First-principles data

compound  case  theory  remark  result
CsCl-type NiAl Σ3 (111)[1-10] symmetric tilt boundary with Ta replacing Al  solute coverage of 1.76 nm⁻²  RPBE  not checked against measurements  segregation energy at the most favourable site relative to the corresponding bulk NiAl site, negative if bound -0.59 eV
ZnSnO3 in non-crystalline form  reaction Sn-O + H2 → Sn-H + H-O of one molecule with one Sn-O bond, for a single typical 2.18 Å bond, target Sn 6-fold coordinated by O, leaving O attached to 1 Zn and 2 Sn at 96° and 118° to the bond  r²SCAN on r²SCAN+rVV10 geometries  the same calculation in r2SCAN+rVV10 missed its lab check on reaction energies; a learned potential made the glass; the search is unsure in glasses with a metal; reducing the cations instead may be far more favourable; the molecule falls apart with no barrier  Δ_rE relative to the infinitely separated molecule and glass, negative if exoergic 1.36 eV
amorphous Ga-Zn-O with Ga:Zn = 1:5  O atom (bonded to 4 Zn; 3.74 Å from the defect) (the lower in coupling of 2 such) at an O vacancy (charge 0; the missing O was bonded to 4 Zn; nearest metals Zn at 1.5 Å, Zn at 1.5 Å, Zn at 1.9 Å, Zn at 2.4 Å and Zn at 3.4 Å)  LAK on r²SCAN geometries  such values missed their lab check; a learned potential made the glass  oxygen-17 quadrupolar coupling C_Q -2.44 MHz
amorphous In-Ga oxide (In:Ga = 1:5)  Ga atom (neighbours O at 1.84, 1.85 and 1.88 Å; H at 1.66 Å; nearest metal Ga at 3.10 Å; 1.66 Å from the defect) at an O vacancy holding one H (charge +1; as H on metal; the missing O was bonded to 3 Ga; nearest metals Ga at 1.7 Å, Ga at 2.1 Å, Ga at 2.2 Å, Ga at 3.4 Å and Ga at 3.6 Å)  LAK ΔSCF on r²SCAN geometries  not checked against measurements; a learned potential made the glass; the structure isn't a minimum in HSE06; without the cell's charged background, about 0.2 eV higher per unit of positive charge  ΔBE(Ga 2p) relative to the Ga mean in the defect-free film 0.70 eV